Computed values

Within r²SCAN, Ce6NbO12 in #148 (remark: the magnetic order is undecided) is found to have a maximum magnetic moment on an individual atom of 0.77 μB, a magnetisation μ0M of 0.20 T, a magnitude of the spin polarization at the Fermi level of 100 % and an energy gain of the FM state over the most stable alternative spin configuration of 2 meV per magnetic atom.
Sr2PBr in #166 was studied in HSE06, where its theoretical minimum vertical gap between the valence and conduction bands equals 2.37 eV.
Within the study of doping limits (r²SCAN, against HSE06's band edges), Lu3Sb5O12 in #217 is found to have a p-type pinning level E_pin − E_VBM of 1.00 eV and a CBM energy minus n-type Fermi-level pinning energy of 1.19 eV.
Within r²SCAN, the (111) surface of TiAl2Si in Pmma is found to have a surface energy per unit area of 1.14 J/m^2.
Within r²SCAN, V(S)⁰ in NaCa3SiS3 in #50 is found to have a net magnetic moment of the vacancy supercell relative to the pristine supercell of 0.00 μB.
Within HSE06, La4W5ReO24 in P1 (no spin) is found to have a ρ_calc of 6.47 g/cm³.
Within r²SCAN, harmonic, KPd2 in #227 is found to have a r2SCAN-calculated lowest optical vibrational frequency at Γ (minus sign for imaginary modes) of 100 cm⁻¹, an ω_max(Γ) (r2SCAN, no LO-TO splitting) of 207 cm⁻¹, a min. cell-doubling phonon freq. (r2SCAN, imaginary as negative) of 60 cm⁻¹, a frequency of the leading phonon instability in r²SCAN (negative, 0 if no mode is unstable) of 0 cm⁻¹, an upper limit of the r2SCAN phonon spectrum of 207 cm⁻¹ and an avg. phonon freq. (DFT, r2SCAN) of 127 cm⁻¹.
Within r²SCAN, Mg32Hf4BiN3 in #164 is found to have a ρ_calc of 3.42 g/cm³, a ΔE vs. competing phases of 41 meV/atom, a cohesive energy Ec of 2.70 eV atom⁻¹ and a density of states at the Fermi level of 0.41 per eV per atom.
Within r²SCAN+U, Ce8Pt2ZrO20 in #1 is found to have a B0 of 176 GPa.
CaPd3Ti4O12 in #204 was studied in r²SCAN, where its shear modulus G equals 107 GPa and its elastic modulus (E) equals 279 GPa.
Sr5Rh16O32 in #10 was studied in r²SCAN, where its enthalpy of formation equals -1.38 eV atom⁻¹.
Within r²SCAN+rVV10, ordered Ba0.25Sr1.75InO3Cl in #8 is found to have a volume of 17.4 Å³ per atom.
Within r²SCAN, Hf3Mo2Si3 in #193 is found to have a ρ_calc of 10.21 g/cm³, a ΔE vs. competing phases of 64 meV/atom, a cohesive energy Ec of 6.26 eV atom⁻¹ and a density of states at the Fermi level of 0.33 per eV per atom.
Within r²SCAN, CrZrO5 in #62 is found to have a ρ_calc of 2.95 g/cm³, a ΔE vs. competing phases of 24 meV/atom and a cohesive energy Ec of 5.90 eV atom⁻¹.
Within HSE06, LiCuGaAlS4 in #82 is found to have a theoretical minimum vertical gap between the valence and conduction bands of 3.45 eV and a theoretical band gap with SOC of 3.44 eV.
MnPd2Cd in #10 was studied in r²SCAN, where its ρ_calc equals 9.93 g/cm³, its ΔE vs. competing phases equals 22 meV/atom, its cohesive energy Ec equals 3.61 eV atom⁻¹ and its density of states at the Fermi level equals 0.21 per eV per atom.